Simulation summary

At the r²SCAN+rVV10 level, H2 adsorbed on a full inhibitor layer of butyltrihydroxysilane (bound by Si(nBu)(OH)3 + H* → SiC4H11O2* + H2O; 2.8 per nm²) on amorphous SiO2 with 4.1 OH per nm² (1.45 nm² cell) (remark: one patch of a glass that a learned potential made; the slab has a lower form) shows a Δμ per cell on adsorption (positive for positive end outward) of -0.01 e Å, an adsorption-energy ZPE correction of 0.05 eV and a ΔS_ads (harmonic, 250 °C, 1 bar) of -68 J/(mol K).
According to transition-state theory on HSE06-D3(BJ)//r²SCAN+rVV10, the reaction [C6H6N]H* + Ru(EtCp)2 → [C6H6N]Ru(EtCp)* + EtCpH (Ru(EtCp)2 = bis(ethylcyclopentadienyl)ruthenium) at a full inhibitor layer of aniline (bound by aniline → aniline*; 3.3 per nm²), less one molecule per cell, on non-crystalline HfO2 with an areal fluorine density of 6.7 atoms nm⁻² (cell footprint 1.19 nm², gas pressure set to 10 Pa) (remark: not checked against measurements; an unconfirmed saddle; one patch of a glass that a learned potential made; other bonds change too; the slab has a lower form; with estimated vibrations) has an Arrhenius activation energy of the surface reaction starting from the adsorbed state at 250 °C of 3.36 eV, a log10 of the rate constant from the adsorbed state in s⁻¹ at 250 °C of -19.0, a log10 of the back-reaction rate constant in s⁻¹ at 250 °C of 4.3 and a base-10 logarithm of the reactive sticking coefficient, 250 °C of -26.5.
At the transition-state theory on r²SCAN+rVV10 level, the reaction Si2Cl6 → Si(SiCl3)Cl2* + Cl* at a full inhibitor layer of aniline (bound by aniline → C6H6N* + ½ H2; 4.5 per nm²), less one molecule per cell, on pristine TiN(100) (cell footprint 1.78 nm², gas pressure set to 10 Pa) (remark: not checked against measurements; from a constrained structure, not a true saddle; the top may be a constrained point on the way into the layer; with estimated vibrations) shows an Arrhenius activation energy of the surface reaction starting from the adsorbed state at 400 °C of 0.80 eV, a log10 of the prefactor of the reaction from the adsorbed state in s⁻¹ at 400 °C of 12.2, a log10 of the rate constant from the adsorbed state in s⁻¹ at 400 °C of 6.2, a log10 of the back-reaction rate constant in s⁻¹ at 400 °C of 0.6 and a log10 of the forward turnover frequency in s⁻¹ at 400 °C, neglecting the reverse reaction of -3.6.
According to rev-vdW-DF2//r²SCAN+rVV10, the reaction HfCl4 → HfCl3* + Cl* at a full inhibitor layer of imidazole (bound by imidazole → C3H3N2* + ½ H2; 6.1 per nm²), less one molecule per cell, on clean W(110) (lateral cell area: 1.48 nm²) (remark: not checked against measurements; an unconfirmed saddle; the inhibitors move aside, over an unknown barrier) has a transition-state level, with the zero of energy at the separated reactants of -0.92 eV, an activation barrier from the adsorbed state of 0.18 eV and a transition-state destabilization by the inhibitor (positive if raised), inhibited minus uninhibited surface at their respective best sites of 1.70 eV.
At the optB88-vdW//r²SCAN+rVV10 level, the reaction C7H5O* + H2 → benzaldehyde + H* at a full inhibitor layer of benzaldehyde (bound by benzaldehyde → C7H5O* + ½ H2; 2.5 per nm²) on clean Ru(0001) (lateral cell area: 1.57 nm²) (remark: r2SCAN+rVV10 missed its lab check on layers' densities and losses) shows a transition-state level, with the zero of energy at the separated reactants of 0.12 eV, a largest Ea from a path minimum of 0.17 eV, a ΔE, separated reactants → adsorbed products of -0.71 eV, a reaction energy including product desorption, relative to the separated reactants of 1.95 eV and a reaction energy for desorption of the gaseous product of 2.66 eV.
According to transition-state theory on optB88-vdW//r²SCAN+rVV10, the reaction C6H5S* + H2 → PhSH + H* at a full inhibitor layer of benzenethiol (bound by PhSH → C6H5S* + ½ H2; 5.4 per nm²) on clean Cu(111) (cell footprint 1.48 nm², gas pressure set to 10 Pa) (remark: r2SCAN+rVV10 missed its lab check on layers' densities and losses; a higher saddle may lie on the way; may be too slow, as its settled product isn't used) has a log10 of the back-reaction rate constant in s⁻¹ at 250 °C of 6.4 and a base-10 logarithm of the reactive sticking coefficient, 250 °C of -11.7.
According to ωB97M-V//r²SCAN+rVV10, the reaction O-H* + Ru(tmm)(CO)3 → O-Ru(CO)3(tmm·H)* (Ru(tmm)(CO)3 = tricarbonyl(trimethylenemethane)ruthenium) on 2×1 reconstruction of Si(100) with one OH and one H coadsorbed on each dimer and OH at the same end of every dimer in a row (lateral cell area: 1.18 nm²) (remark: r2SCAN+rVV10 missed its lab check on barriers) has an activation barrier from the adsorbed state of 1.28 eV and a transition-state level, with the zero of energy at the separated reactants of 0.68 eV.